Calculated properties

monoclinic Mg₃₅Mn₄GeO₄₀ [#8] | r2SCAN+U | shear modulus 115 GPa | Young's modulus 278 GPa
tetragonal La₂PbBi intermetallic [#141] | r2SCAN+rVV10 | bulk modulus 54 GPa
LiMg2Al2PTe4 [C2] | DFT (r2SCAN) | shear modulus 19 GPa | Young's modulus 49 GPa
tetragonal WMo₂ intermetallic [#139] | DFT-PBEsol | net magnetic moment 0.0 μB per atom
rhombohedral Ca₂GaSbO₆ [#146] | r2SCAN+rVV10 | calculated band gap 4.1 eV
orthorhombic Pa₃GeSe₂ [#71] | r2SCAN+D4 | shear modulus 37 GPa | Young's modulus 101 GPa
triclinic LiCaAlN₂ (lithium calcium aluminum nitride) [#2] | DFT (r2SCAN) | net magnetic moment 0.0 μB per atom
tetragonal MgZnO₂ (magnesium zinc oxide) [#123] | DFT (r2SCAN) | density-of-states mass of the electrons 0.27 mₑ | density-of-states mass of the holes 2.70 mₑ | electron mass in the lightest direction 0.27 mₑ | electron mass in the heaviest direction 0.27 mₑ | distance from the electrons' edge to the other spin's 0.00 eV | holes' least distance to the next band, among the states near their edge 0.08 eV
triclinic Gd₁₂Al₁₂O₃₅ (gadolinium aluminum oxide) [#1] | DFT (r2SCAN) | bulk modulus 196 GPa
Sr3LaAl2Ta2O12 [P-4m2], (110) surface | DFT (r2SCAN) | surface energy 1.3 J/m²
orthorhombic RaSrTa₂O₇ (radium strontium tantalum oxide) [#71] | the study of doping limits (r2SCAN, against HSE06's band edges) | n-type doping limit below the conduction-band bottom -1.10 eV
orthorhombic Cs₂NaGdH₄F₂ [#44] | r2SCAN+rVV10 | density 4.25 g/cm³ | energy above competing phases 74 meV/atom | cohesive energy 3.26 eV/atom
tetragonal HgAl₂SnSe₂S₄ [#81] | r2SCAN+rVV10 | net magnetic moment 0.0 μB per atom
In2IrO6 [P42/mnm], (110) surface | HSE06, as a correction to r2SCAN+rVV10 | ionisation energy by HSE06 7.59 eV | electron affinity by HSE06 at the most stable face 6.40 eV
MgZn2O3 [P61], (11-20) surface | DFT (r2SCAN) | ionization potential 5.8 eV
Ni2CoSi [P4/mmm] | a learned potential, on a structure that the potential relaxed and DFT didn't | volume by a learned potential, on a structure that it relaxed and DFT didn't 10.50 Å³ per atom | formation energy by a learned potential, on a structure that it relaxed and DFT didn't -0.371 eV per atom | energy above rivals by a learned potential, on a structure that it relaxed and DFT didn't 42 meV per atom
Cu2ReCl6 [P321] | r2SCAN+rVV10 | density 4.50 g/cm³ | energy above competing phases 29 meV/atom | cohesive energy 3.48 eV/atom
trigonal PbCoMnF₆ (lead cobalt manganese fluoride) [#149], ion: F, by: vacancy, directions: 3 | HSE06 (on a learned potential's structures, which DFT didn't relax again where its forces were small, with any size correction from that potential's own relaxations, and in HSE06's lattice) | migration barrier for F by vacancies in all three directions, by HSE06 0.73 eV
Ca2Sb2O7 [Imma] | derived from the study of a defect (r2SCAN, against HSE06's band edges), and from the study of self-trapping (r2SCAN, with the carrier's self-interaction removed) | cost of replacing a hole by a proton -1.35 eV
MgNi26Pd2In8Ga3N8 [Pm], (001) surface | RPBE (remark: on the MgNi2In3 side of (001), C next to Ni, O to Mg and Ni) | barrier to splitting gaseous CO2 in RPBE 0.75 eV | transition-state energy for splitting CO2 in RPBE 0.75 eV
zinc silicate phase II | DFT (r2SCAN) | electrons' distance to the next band at their edge 3.92 eV | holes' least distance to the next band, among the states near their edge 0.03 eV | hole mass in the lightest direction 4.27 mₑ | hole mass in the heaviest direction 8.95 mₑ | distance from the holes' edge to the other spin's 0.00 eV | holes' distance to the next band at their edge 0.15 eV
GdCuCd7Zn7Te8Se8 [Cm], (31-1) surface | r2SCAN+rVV10 | surface energy 0.5 J/m²
monoclinic CuIn₂VSe₄ (copper indium vanadium selenide) [#5] | r2SCAN+rVV10 | volume 25 Å³ per atom
rhombohedral CaMnO₂ (calcium manganese oxide) [#166] | DFT (r2SCAN) | density 4.33 g/cm³ | energy above competing phases 50 meV/atom | cohesive energy 5.26 eV/atom